{"compound": "Na3NpI7", "space_group": "Cm, #8", "method": "r2SCAN+rVV10", "layer thickness between outermost nuclei [Å]": 3.59}
{"compound": "UOBr2", "space_group": "Cm, #8", "method": "r2SCAN+rVV10", "layer thickness between outermost nuclei [Å]": 4.16, "layer strain when freed [%]": 0.0}